Computed values

Compound  Symmetry  Functional  Remark  Result
Co2RuNi2Al5  P4mm  WC  -  theoretical bandgap energy 0.00 eV
orthorhombic Sn₂GaBa₂  Cmc2₁  PET-MAD-S 1.6 (machine-learned potential)  without LO-TO splitting  maximum zone-center phonon frequency (no LO-TO splitting) 164 cm-1